crystal  space group  functional  remark  E$_{mix}$ (ref. LaZn$_3$Si and LaHg$_3$Si, both I4mm) [meV/atom]
lanthanum zinc mercury silicide La$_2$ZnHg$_5$Si$_2$  Amm2  AM05  doubtful: it includes the strain energy of another functional's geometry  -6.510